DFT results

Formula, Space group, Case, Theory, Remark, Result
TaCuZn2, #99, "(110) surface, 4.0 Å film", r2SCAN, -, "near-Fermi-level density of states (DOS, window half-width ≈ 0.2 eV) 0.571 states/eV per atom"
MgY2ZrO6, #14, "neutral O monovacancy (V_O) (site 3 of 3), 40-atom cell, from the pure elements", PBEsol, -, defect formation enthalpy ΔHf 6.73 eV
YHBrI, #160, "2D sheet, 1 layer", TASK, doubtful, electron affinity 2.18 eV
Pt5Cu3, #166, "neutral Cu monovacancy (V_Cu), 32-atom cell", HISS, -, "near-Fermi-level density of states (DOS, window half-width ≈ 0.4 eV) 0.429 states/eV per atom"
MgPt2Al, #139, "neutral Pt monovacancy (V_Pt), 32-atom cell", TM, -, "near-Fermi-level density of states (DOS, window half-width ≈ 0.4 eV) 0.296 states/eV per atom"
KScSe2, #164, -, LAK, doubtful: it includes the strain energy of another functional's geometry, E_form -1.79 eV/atom
vanadium(IV) oxide (VO2), #2, "(010) surface, 15.0 Å film", HSE06, -, net spin moment 0.33 μ_B/atom
ordered GaP0.75As0.25, #36, "Ge dopant on an As site (Ge_As), 1 in 4", MACE-MPA-0+D3(BJ) (machine-learned potential), -, energy of substitution 0.97 eV
TiWCoPt, #47, -, LDA, -, "near-Fermi-level density of states (DOS, window half-width ≈ 0.4 eV) 0.912 states/eV per atom"
Cd3SeTe2, C222, "As substituting for Te (site 2 of 3), 12.5% As", LDA, doubtful, net spin magnetic moment per cell 0.207 μB; largest local spin magnetic moment μ_spin 0.086 μB
Sc5Sb3PSe, #8, -, MS0, -, "near-Fermi-level density of states (DOS, window half-width ≈ 0.4 eV) 0.262 states/eV per atom"
Al2NP, #160, -, HSE06+D3(BJ), -, calculated maximum gap around the Fermi energy 0.264 eV; calculated gap between the highest occupied and lowest unoccupied levels 0.264 eV